Formula & Symmetry & Case & Method & Remark & Result \\
\hline
a-In-Zn-O (cation ratio In:Zn = 1:1) & - & In atom (neighbours O at 2.09, 2.11, 2.22, 2.25, 2.27 and 2.47 Å; nearest metal Zn at 3.12 Å; 3.2 Å from the defect) at interstitial H (charge +1; as a hydroxyl; nearest metals In at 2.6 Å, Zn at 2.6 Å, In at 2.6 Å, In at 2.7 Å and In at 3.2 Å) & r2SCAN & such values missed their lab check, which had only other elements; a learned potential made the glass & C_Q(¹¹⁵In) 299 MHz; EFG asymmetry parameter η 0.86 \\
AlN (aluminum nitride) & - & sulfur-gallium pair (S_N–Ga_Al), charge 0, spin 1/2, about Cs symmetry, nucleus: Al with 4 N at 1.89 to 1.92 Å, 2.64 Å from the atom with the most spin, mean of 2 alike & PBEsol on HSE06 geometries & - & N↑ − N↓ in the atom's Voronoi cell 0.063 electrons \\
ZrN (zirconium nitride) & Fm-3m, cubic & W substituting for Zr at the cation-centred (111) coherent twin boundary & PBEsol on r2SCAN geometries & not checked against measurements; the reference site may not be converged & E_seg at the site nearest the fault plane, negative for binding -0.091 eV; segregation energy on the site near the fault that is lowest in r2SCAN but not in this method, negative if bound 0.030 eV \\
α-cristobalite SiO2(101) with a single-silanol surface concentration of 4.9 × 10¹⁴ cm⁻² & - & reaction O-Ta(NtBu)(NMe2)2* + H2O → O-Ta(NtBu)(NMe2)(OH)* + HNMe2 (co-reactant's ligand exchange; following O-H* + Ta(NtBu)(NMe2)3 → O-Ta(NtBu)(NMe2)2* + HNMe2; the grafted Ta is bonded to one O of the surface), cell area 1.63 nm² & r2SCAN+rVV10 & - & d(Ta–O) of the new bond in the product 1.95 Å; d(H–O) of the new bond in the product 0.98 Å \\